Simulation summary

Task: estimate the r2SCAN meta-GGA result for BaLaF5 (P4/mmm).
Answer: heat of formation -4.35 eV atom⁻¹

Q: What does r2SCAN+rVV10 give for rhombohedral Ba₄PuS₆ (R-3c)?
A: The heat of formation is -2.31 eV atom⁻¹.

Task: estimate the r2SCAN meta-GGA result for monoclinic Gd₂Si₄CN₆ (P2₁/c).
Answer: heat of formation -1.37 eV atom⁻¹

Q: What does r2SCAN+U give for triclinic MgCoSn₂V₃(PO₄)₆ (P1)?
A: The heat of formation is -2.39 eV atom⁻¹.

Task: estimate the r2SCAN meta-GGA result for triclinic CdC₇H₂O₆·3H₂O (P1).
Answer: heat of formation -0.82 eV atom⁻¹

Task: estimate the r2SCAN meta-GGA result for hexagonal ScNi₅ (P6/mmm).
Answer: heat of formation -0.26 eV atom⁻¹

Q: What does r2SCAN+rVV10 give for rhombohedral Ba₈Pd₃Cu (R-3m)?
A: The heat of formation is -0.29 eV atom⁻¹.

Task: estimate the r2SCAN meta-GGA result for BaPdGa2Ge (I4mm).
Answer: heat of formation -0.63 eV atom⁻¹

Task: estimate the r2SCAN meta-GGA result for tetragonal CrPd₁₂Al₃ (P4/mmm).
Answer: heat of formation -0.49 eV atom⁻¹

Task: estimate the r2SCAN+U result for rhombohedral Ca₂PbNpO₆ (R3).
Answer: heat of formation -2.82 eV atom⁻¹

Q: What does r2SCAN+rVV10 give for monoclinic CaPb₂SnBr₈ (P2/m)?
A: The heat of formation is -1.27 eV atom⁻¹.

Q: What does r2SCAN meta-GGA give for Gd3Ni7B2 (P63/mmc)?
A: The heat of formation is -0.44 eV atom⁻¹.

Q: What does r2SCAN+rVV10 give for monoclinic RbAgZrSe₃ (P2₁/m)?
A: The heat of formation is -1.27 eV atom⁻¹.

Task: estimate the r2SCAN+rVV10 result for rhombohedral CaAgTeBr (R-3m).
Answer: heat of formation -1.34 eV atom⁻¹

Q: What does r2SCAN meta-GGA give for monoclinic VMoAu (C2/m)?
A: The heat of formation is -0.04 eV atom⁻¹.

Q: What does r2SCAN+rVV10 give for monoclinic ordered KNaPS₃ (C2/m)?
A: The heat of formation is -1.06 eV atom⁻¹.